crystal & symmetry & system & method & result \\
\hline
Bi1 Nb12 Sb3 & Fm$\bar{3}$ & - & r2SCAN & density of states within about 0.4 eV of the Fermi level 0.626 states/eV per atom; energy of mixing from Nb3Bi and Nb3Sb in the Pm-3n structure 0.499 meV/atom \\
La1 Lu1 O2 & R$\bar{3}$m & - & PBEsol & density of states within about 0.4 eV of the Fermi level 0.294 states/eV per atom \\
C1 Mo1 N2 Nb2 & P3m1 & Pb-for-Nb substitution (Pb$_{\mathrm{Nb}}$) (next to 3 C and 3 N), 1 in 8 & AM05 & density of states within about 0.4 eV of the Fermi level 0.202 states/eV per atom \\
Bi1 Pt2 Te3 & P$\bar{3}$m1 & - & PBEsol & density of states within about 0.4 eV of the Fermi level 0.421 states/eV per atom \\